Simulation summary

| Compound | System | Theory | Remark | Result |
|---|---|---|---|---|
| iPrOH adsorbed on α-quartz SiO2(0001) with 9.7 geminal silanols per nm² | coverage 0.70 per nm², intact | r2SCAN+rVV10 | - | sum of the net atomic Bader charges over the adsorbate 0.04 e; VL shift upon adsorption -0.21 eV |
| CH₃ on CH-precovered Ru(0001) (13.8 CH/nm²) | A = 1.02 nm² | rev-vdW-DF2 | - | Bader net charge Q_ads -0.18 e; work-function difference between the surface with and without the adsorbate 0.03 eV; wavenumber of the stiffest harmonic adsorbate mode 3101 cm^-1 |
| SiBr4 adsorbed on Si0.5Ge0.5(100)-(2×1), with one H on each dimer atom | coverage 0.82 per nm², intact | r2SCAN+rVV10 | one random arrangement of the alloy | sum of the net atomic Bader charges over the adsorbate -0.01 e; VL shift upon adsorption -0.05 eV |
| CH₂CH on CsCl-structured RuSi(110), mixed Ru/Si termination | - | rev-vdW-DF2 | - | Bader net charge Q_ads -0.93 e; adsorption-induced work function change at a coverage of one adsorbate per 0.97 nm² -0.39 eV; wavenumber of the stiffest harmonic adsorbate mode 3092 cm^-1 |
| SnEt4 adsorbed on hydroxylated α-Al2O3(0001), with 15.3 bridging OH per nm² | adsorbed as the whole molecule, 0.73 per square nanometre | r2SCAN+rVV10 | - | sum of the net atomic Bader charges over the adsorbate 0.00 e; VL shift upon adsorption 0.00 eV |
| MoCpCl2 adsorbed on Mo(110) | - | rev-vdW-DF2 | some starts fell apart, so it may be short-lived | Bader net charge Q_ads -1.03 e; adsorption-induced work function change at a coverage of one adsorbate per 1.12 nm² -0.81 eV; wavenumber of the stiffest harmonic adsorbate mode 3148 cm^-1 |
| HCOOH on an a-InGaZnO₄ surface with an OH density of 6.9 nm⁻² | adsorbed as the whole molecule, 0.86 per square nanometre | r2SCAN+rVV10 | one small patch, and a learned potential made the glass; the surface is metastable, as it has a lower form | sum of the net atomic Bader charges over the adsorbate -0.07 e; VL shift upon adsorption -0.35 eV |
| CH₃C(CH₂)NC(CH₂)N adsorbate on the Ni/Si-terminated NiSi(111) facet | - | rev-vdW-DF2 | - | Bader net charge Q_ads -3.18 e; adsorption-induced work function change at a coverage of one adsorbate per 1.16 nm² -0.61 eV; wavenumber of the stiffest harmonic adsorbate mode 3116 cm^-1 |